First-principles data

Within r2SCAN with semicore states, a Zn atom (bonded to 4 O at 1.91 to 2.08 Å) in amorphous InGaZnO4 cooled from the melt at 270 K/ps (defect-free, quenched sample 6) (remark: such values missed their lab check; a learned potential made the glass; the sign means little, as η is near 1) is found to have a ⁶⁷Zn quadrupolar coupling constant C_Q of 19.2 MHz.